Calculations on MnSi2O5 (C2/c) with PBEsol+DMFT at 600 K, paramagnetic yield a maximum instantaneous local moment along a single axis (DMFT) of 4.89 μB, a largest long-lived local moment of the paramagnet along a single axis from dynamical mean-field theory of 4.88 μB and a theoretical energy gap of the paramagnetic state from dynamical mean-field theory of 5.6 eV.
With HSE06 with spin-orbit coupling where it matters, at 300 K, we obtain for BiO4Pb2Tl (#31) (carriers: holes) a valence-band DOS effective mass md* from HSE06 of 5.60 m_0.
Calculations on Cu5FeO4 (P-1) with DFT-HSE06 yield a volume per atom of 14.0 A^3/atom.
With r2SCAN+rVV10, we obtain for In4SnTe3 (I4/mcm) a rigidity modulus of 18 GPa and an E of 47 GPa.
Calculations on B6O (#166) with diffusion Monte Carlo on cohesion (with LDA's fixed nodes) yield a cohesive energy E_coh from diffusion quantum Monte Carlo of 6.33 eV per atom.
With DFT-HSE06, we obtain for BeCuO2 (#131) a HSE06 mean altermagnetic band splitting of 0.255 eV.
With DFT-HSE06, we obtain for FMoO4Sc (#129) a formation energy per atom of -2.83 eV per atom.
Calculations on InS4Ti2 (#227) with DFT-r2SCAN yield a bulk modulus B0 of 85 GPa.
With HSE06+D3, we obtain for N3S3Cl3 (P21/m) a volume per atom of 20.4 A^3/atom.
With DFT-r2SCAN, we obtain for BaN2O2Th2 (#166) a bulk modulus B0 of 136 GPa.
With DFT-HSE06, we obtain for Mo5O12 (#60) a volume per atom of 17.8 A^3/atom.
With DFT-r2SCAN, we obtain for Ba2P4SiTi (#70) a D_calc of 3.74 g/cm^3, a signed distance to the hull of all other phases (positive above) of 84 meV atom⁻¹ and a cohesive energy (E_coh) of 4.38 eV per atom.
Calculations on MoO (Pm-3m) with DFT-r2SCAN yield a largest local moment of 0.52 μB, a μ_0M_s of 0.00 T, a magnitude of the spin polarisation P at the Fermi energy of 0.00 % and a ferromagnetic stabilization energy relative to the lowest competing magnetic order of -27 meV per magnetic atom.
Calculations on Bi2Mg10Te7 (Imm2) with r2SCAN+rVV10 yield a magnetization M of 0.00 μB per atom.
Calculations on Cd3Mg2S5 (#44) with r2SCAN+rVV10 yield a volume per atom of 24.0 A^3/atom.
With r2SCAN+U, we obtain for GeMnO5Sr (#19) a D_calc of 4.50 g/cm^3 and a signed distance to the hull of all other phases (positive above) of 221 meV atom⁻¹.